- zinc-blende GaSb (F-43m), Be on Ga's site next to Te on Sb's site, charge 0, C3v symmetry: PBEsol at r²SCAN's lattice mean distance from Be to 3 Sb neighbours (for the defect's Be, 64-site cell, one k-point) 2.474 Å